r2SCAN run on amorphous InGaZnO4 quenched at 3 K/ps, O atom (bonded to 2 In and 2 Zn; 3.36 Å from the defect) at an O vacancy holding two H (charge +2; as one H on metal and a hydroxyl; the missing O was bonded to 2 In, 1 Ga and 1 Zn; nearest metals Ga at 1.9 Å, Zn at 2.1 Å, In at 2.3 Å, In at 2.5 Å and Zn at 3.3 Å) (remark: such values missed their lab check; a learned potential made the glass; the sign means little, as η is near 1) finished: quadrupole coupling C_Q of ¹⁷O = 1.59 MHz, field-gradient asymmetry η = 0.90